DFT results

formula, system, theory, remark, result
the reaction WOBr* → WBr* + O* on W(110), -, r2SCAN+rVV10//rev-vdW-DF2, this method puts whole depositions too far uphill, reaction energy (each species adsorbed separately) -0.02 eV
Sm-doped antipolar orthorhombic Pbca HfO₂ with 18.8% Sm on the cation sites and 4.69% charge-compensating O vacancies on the O sites, "fully relaxed Hf₂₆Sm₆O₆₁ supercell, one special quasi-random structure", r2SCAN+rVV10, not checked against measurements; the polar phase is strongly distorted; a more distorted form of the stress-free antipolar phase is lower, energy relative to the polar Pca21 phase 4.4 meV per formula unit